Calculated properties

## BaAu2ZrSe4 (Imm2)
GGA-PBE results
formation energy per atom: -0.79 eV/atom